Crystal; Symmetry; Method; Remark; Result
KBa₄B₃N₆; Im3̄m, No. 229; r2SCAN shifted to the HSE06 gap; -; "photon energy at which the direct absorption coefficient reaches 10 μm⁻¹ 4.03 eV; direct-transition absorption coefficient α(589 nm) 0.00 per μm; limiting efficiency of a 0.5-micrometre-thick solar cell based on the direct absorption spectrum 0.5 %"
C₂₆H₃₄O₈; P1, No. 1; r2SCAN+rVV10; -; valence-band separation Ev1 − Ev2 0.55 eV
Cr₄(P₄O₁₃)(PO₄)(P₂O₇); P1̄, No. 2; r2SCAN+U; -; "shortest P–O bond length 1.48 Å; shortest Cr–O bond length 1.86 Å"
Y₃CoNi; C2/m, No. 12; DFT-r2SCAN; -; "plasma frequency 1.82 eV; rms Fermi velocity ⟨v_F²⟩^(1/2) 1.93 ×10⁵ m/s; ρ·λ 32.0 ×10⁻¹⁶ Ω m²; lowest Drude plasma frequency 1.19 eV; ωp,max 2.32 eV; figure of merit ρλ along the optimal transport axis 20.1 ×10⁻¹⁶ Ω m²"
C20H22N2O10; P-1; r2SCAN+rVV10; -; volume 8.5 Å³/atom
MnPaTiO₆; C2/c, No. 15; r2SCAN+U; -; net magnetization 0.43 T
Fr₄KBr₅; I4/m, No. 87; r2SCAN+rVV10; -; "average Bader charge of Fr 0.84 e; average Bader charge of K 0.86 e; average Bader charge of Br -0.84 e"
YHfRh₂; P4/mmm, No. 123; DFT-r2SCAN; -; "interband part of Im ε(ω) at a photon energy of 3 eV 9.8; interband part of Im ε(ω) at a photon energy of 5 eV 12"
hexagonal YGaO3; P63cm; DFT-r2SCAN; -; bulk modulus B0 174 GPa
Sc₂Cr₂Ge₂C; I4/mmm, No. 139; DFT-r2SCAN; metallic, and in good metals electrons carry most of the heat; "B/G 1.39; longitudinal sound velocity 6.09 km s⁻¹; shear sound velocity 3.69 km s⁻¹; mean sound velocity vm 4.08 km s⁻¹; Debye temp. 486 K; κ_min 1.2 W m⁻¹ K⁻¹"
Y₂ScAg₂; P4/mbm, No. 127; DFT-r2SCAN; -; "mean Y Bader volume 18.1 Å3; mean Sc Bader volume 21.0 Å3; mean Ag Bader volume 33.7 Å3"
Ba₃Ga₂As₄; C2/c, No. 15; r2SCAN+rVV10; -; conduction-band effective mass 0.49 m₀
Rh₂MnAl; P4/mmm, No. 123; DFT-r2SCAN; -; largest local spin moment inside an integration sphere 3.97 μ_B
C₂₄H₈; Cmc2₁, No. 36; r2SCAN+rVV10 shifted to the HSE06 gap; -; "calculated onset energy in excess of the band gap Eg 0.09 eV; photon energy at which the direct absorption coefficient reaches 10 μm⁻¹ 2.35 eV; direct-transition absorption coefficient α(589 nm) 0.13 per μm; limiting efficiency of a 0.5-micrometre-thick solar cell based on the direct absorption spectrum 18.1 %"
Sc₂FeZn₆; C2/m, No. 12; DFT-r2SCAN; -; "mean Sc Bader volume 12.0 Å3; mean Fe Bader volume 16.2 Å3; mean Zn Bader volume 17.1 Å3"
InHf2(PO4)3; R-3c; DFT-r2SCAN; -; volume 14.7 Å³/atom